Formula	Symmetry	Method	Result
NaMoO3F	C2/m	HSE06	formation enthalpy -2.22 eV atom⁻¹
K3BH4	P3m1	r²SCAN+rVV10	mass density 0.99 g/cm³; energy relative to competing phases 37 meV/atom; cohesion energy 2.61 eV atom⁻¹; Fermi-level density of states 0.22 per eV per atom